Calculations on CuAg9 (Pmmm, no. 47) with r2SCAN yield an average Cu Bader charge of 0.11 e and an average Ag Bader charge of -0.01 e.

Calculations on η2-CuAl (C2/m) with r2SCAN yield a Cu 3d partial density of states at the Fermi level per eV per Cu atom of 0.059 and an Al 3p partial density of states at the Fermi level per eV per Al atom of 0.22.

Calculations on Y4CuSeS2 (P2/m, no. 10) with r2SCAN yield a shear elastic modulus of 41.3 GPa, an E of 106 GPa, a Poisson's ratio ν of 0.28, a calculated density of 5.21 g cm⁻³, a bulk modulus B of 81.3 GPa and a universal anisotropy of 1.3.

With r2SCAN, we obtain for HfTa2Fe3 (P4/mmm, no. 123) a cell volume per atom of 14.8 Å³/atom.

With r2SCAN+rVV10, we obtain for C6H4MoN6O8Zn2 (I-42m) an average Zn Bader charge of 1.37 e, an average Mo Bader charge of 2.75 e, an average C Bader charge of 0.80 e, an average O Bader charge of -0.77 e, an average N Bader charge of -0.78 e and an average H Bader charge of 0.14 e.

Calculations on Sc4IrZnGa2 (R-3m, no. 166) with r2SCAN yield a plasma energy of 3.22 eV, a root-mean-square Fermi velocity of 4.17 ×10⁵ m/s, a ρλ of 20.7 ×10⁻¹⁶ Ω m², a min. plasma freq. of 3.10 eV, a maximum plasma frequency of 3.46 eV and a resistivity–mean free path product along the best axis of 18.4 ×10⁻¹⁶ Ω m².

With r2SCAN+U shifted to the HSE06 gap, we obtain for Fr2LiCeBr6 (Fm-3m, no. 225) a refractive index n (λ → ∞) of 1.69, an ion-clamped dielectric constant of 2.84, a refractive index n (λ = 589 nm) of 1.71, an Abbe value of 51, a lowest photon energy with direct absorption coefficient α_dir ≥ 1 μm⁻¹ of 6.13 eV and a computed onset–gap separation (E_onset − E_gap) of 1.32 eV.

With r2SCAN, we obtain for Ca3Zn2 (Immm, no. 71) a reflectivity for light of wavelength 450 nm of 64 %, a reflectivity for light of wavelength 550 nm of 73 %, a reflectivity for light of wavelength 633 nm of 74 % and a reflectivity for light of wavelength 650 nm of 74 %.

Calculations on CaYPd6 (P-6m2, no. 187) with r2SCAN yield an imaginary part of the dielectric constant due to interband transitions at 0.5 eV of 61, an imaginary part of the dielectric constant due to interband transitions at 0.75 eV of 29, an imaginary part of the dielectric constant due to interband transitions at 1 eV of 22, an imaginary part of the dielectric constant due to interband transitions at 1.25 eV of 19, an imaginary part of the dielectric constant due to interband transitions at 1.5 eV of 15 and an imaginary part of the dielectric constant due to interband transitions at 2 eV of 13.

Calculations on Rh6PtZn (C2/m, no. 12) with r2SCAN yield a volume-specific absorption cross-section σ_abs/V of a small sphere in H₂O (400–700 nm) of 7.9 μm²/μm³ and a volume-specific absorption cross-section σ_abs/V of a small sphere in H₂O (700–1350 nm) of 1.5 μm²/μm³.

Calculations on Ti2FePt (P4/mmm, no. 123) with r2SCAN yield a shortest Ti–Fe bond length of 2.60 Å and a shortest Ti–Pt bond length of 2.75 Å.

Calculations on Sc4SnSbTe2 (P2/m, no. 10) with r2SCAN+rVV10 (remark: metallic, and in good metals electrons carry most of the heat) yield a Pugh ratio (K/G) of 1.65, a longitudinal sound velocity of 4.70 km s⁻¹, a sound velocity v_T (shear mode) of 2.72 km s⁻¹, an average sound velocity of 3.02 km s⁻¹, a Debye characteristic temperature of 306 K and a minimal lattice thermal conductivity (k_min) of 0.65 W/(m K).